| crystal | space group | theory | ħω_p [eV] | Fermi-surface rms average of vF [×10⁵ m/s] | bulk resistivity × electron mean free path [×10⁻¹⁶ Ω m²] | min. plasma freq. [eV] | maximum plasma energy ħω_p [eV] | ρλ product along the best axis [×10⁻¹⁶ Ω m²] |
|---|---|---|---|---|---|---|---|---|
| NaLaGa4 | P-6m2 | r2SCAN | 1.10 | 4.63 | 203 | 1.09 | 1.13 | 180 |
| Ag2ZnGa6 | C2/m | r2SCAN | 6.16 | 10.3 | 14.2 | 5.14 | 7.63 | 9.89 |
| Nb3WRe | Cmcm | r2SCAN | 5.97 | 6.45 | 9.76 | 4.77 | 6.63 | 8.14 |
| Y2PdSn2 | C2/m | r2SCAN | 2.59 | 3.32 | 27.7 | 2.23 | 2.83 | 22.4 |
| Hf3Ni6P5 | Pmmn | r2SCAN | 2.76 | 3.14 | 21.8 | 2.22 | 3.54 | 13.9 |
| Sr2ScZrO6 | P21/c | r2SCAN | 1.17 | 1.05 | 40.5 | 1.11 | 1.20 | 38.0 |
| MgZrTi2 | P4mm | r2SCAN | 2.65 | 2.69 | 21.8 | 2.44 | 2.76 | 19.7 |
| V2Cr3 | I4/mmm | r2SCAN | 4.91 | 3.90 | 8.70 | 3.33 | 5.54 | 6.75 |
| MgRuAl | I4mm | r2SCAN | 4.48 | 5.77 | 14.3 | 4.23 | 4.93 | 12.2 |
| ordered Nb2In0.5Al0.5C | P-6m2 | r2SCAN | 4.29 | 4.92 | 14.5 | 2.47 | 4.95 | 11.1 |
| Ta2Nb3Ru3 | R3m | r2SCAN | 4.16 | 5.45 | 16.7 | 3.64 | 4.39 | 14.6 |
| Sc8AlC4 | I4/m | r2SCAN | 1.96 | 2.11 | 31.0 | 1.28 | 2.88 | 16.5 |